DFT results

1. InGaZnO4 (space group P2/m), Al on Ga's site next to a vacancy of Ga, with its cations ordered, net spin 1 μB at charge -2 and 0 μB at charge -3, in a metastable form at charge -3: r2SCAN (remark: such values missed their lab check) Franck–Condon shift d$_{FC}$ in charge state -2, from the geometry of charge state -3 0.37 eV, Huang-Rhys parameter for charge state -2, from the relaxed geometry of charge state -3 11, effective phonon energy at charge -2, -2/-3 configuration coordinate 15 meV, Franck–Condon shift d$_{FC}$ in charge state -3, from the geometry of charge state -2 0.88 eV, Huang-Rhys parameter for charge state -3, from the relaxed geometry of charge state -2 33, effective phonon energy at charge -3, -2/-3 configuration coordinate 21 meV
2. anatase TiO2 (space group I41/amd), Ni on Ti's site, net spin 1 μB at charge +1 and 0 μB at charge 0: HISS (remark: the same atoms are lower as another defect; a lower electronic state was found; such values missed their lab check) Franck–Condon shift d$_{FC}$ in charge state +1, from the geometry of charge state 0 1.47 eV, Huang-Rhys parameter for charge state +1, from the relaxed geometry of charge state 0 37, effective phonon energy at charge +1, +1/0 configuration coordinate 36 meV, Franck–Condon shift d$_{FC}$ in charge state 0, from the geometry of charge state +1 1.48 eV, Huang-Rhys parameter for charge state 0, from the relaxed geometry of charge state +1 29, effective phonon energy at charge 0, +1/0 configuration coordinate 47 meV